Simulation summary

formula  space group  theory  maximum ρλ over the transport axes [×10⁻¹⁶ Ω m²]
CaLaInSn  Pmmm, #47  r2SCAN  24.6